Computed values

[r2SCAN] Ta (space group P4_2/mnm), B–vacancy complex, energetically favoured Ta site, B bonded to 10 Ta, with vacancy creation, precursor B2H6 releasing H2 as B source (remark: not checked against measurements): E_sol (no ZPE) = 1.11 eV, E_sol (with ZPE) = 0.71 eV
[r2SCAN] Ga vacancy near the Al2O3/As-terminated In0.5Ga0.5As(001) interface, 8.3 Å into the In0.5Ga0.5As from interface 1, the upper As-terminated (001) face of In0.5Ga0.5As against Al2O3, at a site bonded to 4 As, Fermi level at the VBM of In0.5Ga0.5As, against α-Ga (remark: one site in one model; not converged with the cell's size; not checked against measurements): ΔHf (q = -2) = 3.68 eV
[HSE06 ΔSCF on r2SCAN+rVV10 geometries] OH-terminated m-ZrO2(-111) (4.5 bridging OH nm⁻²), O atom (bonded to H and C, and to Zr of the surface; donating an H bond to O) of intact adsorbed CF3COOH, areal coverage of 0.75 per square nanometer (remark: its lab check passed, but had no case like this; at best metastable, as a reacted form is lower; a bond of the surface opens): O 1s binding energy (referenced to the vacuum level of the adsorbate-free surface, calibrated to one measured line) = 537.34 eV, O 1s BE shift from the substrate signal = 2.71 eV
[r2SCAN] amorphous oxide with a metal composition of In:Ga:Zn = 3:2:1, In atom (bonded to 5 O; 3.78 Å from the defect) at an O vacancy (charge 0; the missing O was bonded to 1 In and 2 Ga; nearest metals Ga at 1.5 Å, Ga at 1.7 Å, In at 2.7 Å, Ga at 3.3 Å and Zn at 3.6 Å) (remark: not checked against measurements; a learned potential made the glass; with the core hole its sign may differ): initial-state indium 1s core-electron binding energy minus its mean value in the film without defects = 0.42 eV, initial-state In 1s core-level binding energy shift relative to the same atom in the defect-free structure = -0.17 eV
[r2SCAN] amorphous oxide with a metal composition of In:Ga:Zn = 1:4:1, Zn atom (bonded to 4 O; to 5 O without the defect; 2.72 Å from the defect) at an O vacancy (charge 0; the missing O was bonded to 2 Ga and 1 Zn; nearest metals Ga at 1.5 Å, Ga at 1.6 Å, Zn at 2.7 Å, Ga at 3.0 Å and Ga at 3.5 Å) (remark: such values missed their lab check; a learned potential made the glass): ⁶⁷Zn NMR quadrupolar coupling parameter C_Q = 26.8 MHz, EFG asymmetry parameter η = 0.73
[DD-PBE0 on HSE06 geometries] monoclinic HfO2 (space group P2_1/c), interstitial F atom neighboring a S dopant on an O site, charge 0, spin 1/2, on the O site with 3 Hf at a mean 2.08 Å, about C1 symmetry, nucleus: O with 3 Hf at 2.11 to 2.14 Å and 1 S at 2.24 Å, 2.24 Å from the atom with the most spin (remark: this charge is never the stable one): isotropic hyperfine interaction with the oxygen-17 nucleus = -88.3 MHz, anisotropic ¹⁷O hyperfine coupling constant b (A∥ = a + 2b) = -42.2 MHz, ¹⁷O nuclear quadrupole coupling e²Qq/h = -2.88 MHz, spin density integrated over the atom's Voronoi cell = 0.251 electrons
[r2SCAN on r2SCAN+rVV10 geometries] bare Ni(111) surface, reacted MoO2Cl2 (split into ClMoO2 (on Ni) and Cl (on Ni)), areal coverage of 1.20 per square nanometer (remark: other products may be lower): Φ (with adsorbate) = 5.19 eV
[HISS] wurtzite ZnO, vacancy on the O sublattice neighboring a S dopant on an O site, spin state with total moment 0 μB for defect charge +2 and 1 μB for defect charge +1, metastable form of the defect at charge +1 (remark: one charge is never the lowest (negative U); from an extrapolated curve; such barriers missed their lab check, and real ones can be far lower): classical electron capture barrier at charge +2 from the configuration coordinate diagram = 0.03 eV, Marcus-theory energy barrier to electron capture, initial charge +2 = 0.04 eV, activation barrier for capture of a hole at charge +1, Marcus model = 0.31 eV
[DD-PBE0 on HSE06 geometries] zircon (ZrSiO4), Y dopant on a Zr site neighboring an Y dopant on a Zr site, charge -1, spin 1/2, about Cs symmetry, nucleus: Y with 8 O at 2.22 to 2.47 Å, part of the defect, 2.47 Å from the atom with the most spin: spin density integrated over the atom's Voronoi cell = -0.005 electrons
[transition-state theory on r2SCAN+rVV10] amorphous As2Se3, reaction As-As + HF → As-F + H-As of one molecule with one As-As bond, at one 2.52 Å bond picked as typical, with the attacked As bonded to 2 Se and 1 As, and the leaving As to 2 Se and 1 As at angles of 93° and 106° to the bond (remark: not checked against measurements; a learned potential made the glass; the highest of 3 saddles; a higher saddle may lie on the way; no tunnelling or back reaction): lg A at 900 °C (prefactor A in s⁻¹, incl. ZPVE contribution) = 13.4
[ωB97M-V//ωB97X-D3(BJ)] homogeneous gas-phase protolytic reaction between HfH3Cl and H2 producing HfH4 and HCl (remark: this method missed its lab check on transition metals' reaction enthalpies): molar reaction enthalpy ΔrH at T = 298 K = 210.1 kJ/mol, ΔG_rxn (100 °C, 1 bar) = 206.9 kJ/mol, ΔG_rxn (200 °C, 1 bar) = 206.3 kJ/mol, ΔG_rxn (300 °C, 1 bar) = 205.9 kJ/mol, ΔG_rxn (400 °C, 1 bar) = 205.6 kJ/mol
[r2SCAN] amorphous In-Ga-Zn oxide (In:Ga:Zn = 1:1:2), Ga atom (bonded to 4 O; 3.96 Å from the defect) at an O vacancy (charge +2; the missing O was bonded to 4 Zn; nearest metals Zn at 2.2 Å, Zn at 2.5 Å, Zn at 2.6 Å, Ga at 3.3 Å and Ga at 3.6 Å) (remark: not checked against measurements; a learned potential made the glass; without the cell's charged background, about 0.2 eV higher per unit of positive charge; with the core hole its sign may differ): initial-state gallium 1s core-electron binding energy minus its mean value in the film without defects = 0.06 eV, initial-state Ga 1s core-level binding energy shift relative to the same atom in the defect-free structure = -0.04 eV
[r2SCAN+rVV10] isolated rhenium adatom at a B step on Re(0001): E(step foot) − E(terrace) = -0.834 eV
[HSE06 on r2SCAN+rVV10 geometries] antipolar o-Hf0.5Zr0.5O2 (Pbca) with 3.12% Ba cation substitution compensated by 1.56% vacancies on the O sublattice, epitaxially strained to the (001) plane of the polar phase at +1% biaxial strain, in its own lowest-energy orientation, single Zr16Hf15BaO63 SQS (remark: not checked against measurements): HOMO offset relative to the polar Pca2_1 film, with levels aligned at the anions = -0.07 eV, ΔE_CBM vs polar Pca21 film (anion alignment) = 0.11 eV
[RPBE//rev-vdW-DF2] the reaction H2* → 2 H* on Ru(10-15) precovered with 3.0 tmm per nm², 1.35 nm² cell, tmm: trimethylenemethane (remark: not checked against measurements; the search may have missed a lower arrangement of the layer): ΔE_rxn (species adsorbed separately) = -0.59 eV
[PBEsol on HSE06 geometries] α-Al2O3, Zr dopant on an Al site neighboring a Ge dopant on an Al site, charge +1, spin 1/2, about C3 symmetry, nucleus: O with 1 Ge at 1.82 Å and 3 Al at 1.88 to 2.06 Å, 1.82 Å from the atom with the most spin, mean of 3 alike (remark: this charge is never the stable one): isotropic hyperfine interaction with the oxygen-17 nucleus = -52.6 MHz, anisotropic ¹⁷O hyperfine coupling constant b (A∥ = a + 2b) = -8.98 MHz, ¹⁷O nuclear quadrupole coupling e²Qq/h = -3.82 MHz, spin density integrated over the atom's Voronoi cell = 0.054 electrons
[HSE06 on r2SCAN geometries] amorphous indium gallium oxide with an atomic In:Ga ratio of 1:5, O atom (bonded to 3 Ga at 1.85 to 1.92 Å), quenched structure 7, no defects (remark: such values missed their lab check; a learned potential made the glass): nuclear quadrupole coupling constant C_Q of ¹⁷O = 6.90 MHz
[ωB97X-V] an intermediate of the gas-phase ligand exchange MoBr4 + Al(CH3)3 → Mo(CH3)Br3 + Al(CH3)2Br, triplet, with both the old and the new bonds: Al–Br separation for the bond created by the reaction = 2.36 Å, Mayer bond order of the new Al–Br bond made by the reaction = 0.73
[r2SCAN on r2SCAN+rVV10 geometries] Tc-doped 2H-MoS2 (P63/mmc) with 4.17% of Mo sites substituted (7.7×10²⁰ cm⁻³), 3D bulk layered phase, charge-neutral ordered dopants, undoped r2SCAN+rVV10 cell, mm2 dopant site, no spin-orbit (remark: not checked against measurements; another form is close in energy, and other methods may prefer it): computed VBM-referenced mean energy of the in-gap impurity band (IB) for majority spin = 0.65 eV, computed E_bottom(in-gap impurity band, majority spin) − EV = 0.48 eV, computed top of the majority-spin in-gap impurity band relative to the VBM = 0.73 eV, occupancy of the majority-spin in-gap impurity band = 99 %, percentage technetium character of the dopant-induced in-gap band in the majority spin channel = 30 %, combined contribution of the sites adjacent to the Tc dopant to the spin-majority defect band in the gap = 15 %
[r2SCAN] amorphous indium zinc oxide with an atomic In:Zn ratio of 1:3, O atom (bonded to 1 In and 3 Zn; 2.90 Å from the defect) at an O vacancy (charge 0; the missing O was bonded to 2 In and 1 Zn; nearest metals Zn at 1.2 Å, In at 1.9 Å, In at 2.1 Å, Zn at 3.2 Å and Zn at 3.4 Å) (remark: not checked against measurements; a learned potential made the glass; with the core hole its sign may differ): initial-state oxygen 1s core-electron binding energy minus its mean value in the film without defects = 0.13 eV, initial-state O 1s core-level binding energy shift relative to the same atom in the defect-free structure = 0.09 eV
[rev-vdW-DF2] the reaction Ta(NH2)(Cp)* → TaCp(NH)* + H* on N-terminated ε-TaN(10-11) (remark: this method puts whole depositions too far uphill): ΔE_rxn (species adsorbed separately) = -1.08 eV
[optB88-vdW//rev-vdW-DF2] reaction Ni(CH2CHCH2)(Cp)* → Ni(cyclo[CCHCHCHCH])(CH2CHCH2)* + H* on Al/Ni-terminated NiAl(110) precovered with 0.6 Ni(Cp) per nm², supercell area of 1.64 nm² (remark: the same calculation in rev-vdW-DF2 missed its lab check on clean surfaces' barriers; an adsorbate's ring lies on the surface, and has nearly left its metal; DFT didn't follow the whole path): reverse Ea relative to isolated adsorbed products = 1.31 eV
[r2SCAN] cubic Y2O3 (space group Ia-3), N on O's site next to a vacancy of Y, charge +2, C1 symmetry, local vibrational mode: the 3rd highest of 3 (remark: its lab check passed, but had no case like this): harm. freq. = 807 cm⁻¹, harmonic vibrational frequency with the defect's ¹⁴N replaced by ¹⁵N = 802 cm⁻¹
[r2SCAN on HSE06 geometries] wurtzite AlN, Na dopant on an Al site, charge -1, spin 1/2, about Cs symmetry, nucleus: Al with 4 N at 1.88 to 1.90 Å, 4.57 Å from the atom with the most spin, mean of 2 alike: quadrupole coupling constant CQ(²⁷Al) = -2.18 MHz, spin density integrated over the atom's Voronoi cell = 0.004 electrons
[ωB97M-V/SMD//B3LYP-D4] solution-phase reaction SiF3(SiH2CH3) + H2O2 → SiF3(OSiH2CH3) + H2O (solvent: water), undissociated species, c = 1 mol/L, pure H2O as implicit solvent only (remark: checked against only a few measurements): free energy of reaction ΔGr (T = 25 °C) = -545.6 kJ/mol, electronic reaction energy = -562.6 kJ/mol
[HISS] diamond cubic Si (space group Fd-3m), Au on Si's site next to interstitial Mn, net spin 4 μB at charge 0 and 5 μB at charge -1 (remark: such barriers missed their lab check, and real ones can be far lower): classical electron capture barrier at charge 0 from the configuration coordinate diagram = 0.40 eV, Marcus-theory energy barrier to electron capture, initial charge 0 = 0.28 eV, activation barrier for capture of a hole at charge -1, Marcus model = 1.88 eV
[r2SCAN+rVV10 with HSE06 band edges] ordered GeSe0.25S0.75 (space group P-1), P dopant on a Ge site, ordered alloy, site 2i, 2 × S + 1 × Se at ⟨d⟩ = 2.47 Å, defect-favouring growth conditions, Δμ(P) = -0.09 eV and Δμ(Ge) = 0 eV vs. the elements (remark: not checked against measurements): E_form at the VBM (q = +1) = 0.37 eV, E_form at the VBM (q = 0) = 1.60 eV, E_form at the VBM (q = -1) = 2.37 eV, formation energy with the Fermi level at midgap = 1.17 eV
[HSE06] H_i near the SiO2/Si0.75Ge0.25(001) interface, Si0.75Ge0.25 coherently strained to Si, z = 1.0 Å into a-SiO2 (z = 0 at interface 2), nearest bonded atoms 1 O at q = +1 and 1 Si at q = -1 (remark: one site in one model): net magnetic moment (spin only) in charge state -1 = 0.00 Bohr magnetons, shortest bond length of the H atom, to Si, charge state -1 = 1.552 Å, q_IAO(H), charge state -1 = -0.21 e
[transition-state theory on r2SCAN+rVV10] bare Cu(111) surface, reaction AlMe* → Al* + Me* (further dissociation; following AlMe3 → AlMe2* + Me* and then AlMe2* → AlMe* + Me*; the grafted Al is bonded to three Cu of the surface), 0.88 nm² supercell (remark: not checked against measurements): log10[k(100 °C)/s⁻¹] = -9.1, log10[k(200 °C)/s⁻¹] = -4.6, log10[k(300 °C)/s⁻¹] = -1.7, log10[k(400 °C)/s⁻¹] = 0.4
[rev-vdW-DF2//r2SCAN+rVV10] bare Rh(100) following chlorine adsorption, 3.5 × 10¹⁴ cm⁻² Cl added, reaction Cl(g) → Cl(surface), 1.15 nm² supercell (remark: r2SCAN+rVV10 missed its lab check): mean reaction energy between zero coverage and this coverage = -3.78 eV
[HSE06] GeAsSe (space group Pnna), interstitial P (remark: the guest may have taken a host atom's site): nearest-neighbour P–As distance, charge state +1 = 2.34 Å
[HSE06] complex of one nitrogen vacancy and 2 fluorine atoms near the interface of SiO2 on the polar surfaces of Al0.25Ga0.75N, in Al0.25Ga0.75N, 1.3 Å from the metal-polar Al0.25Ga0.75N(0001)/SiO2 interface (no. 1) (remark: one site in one model; its depth differs with its charge; this method missed its lab check): one third of the trace of the 69Ga hyperfine tensor A, atom with the most spin, charge state -2 = 4348.3 MHz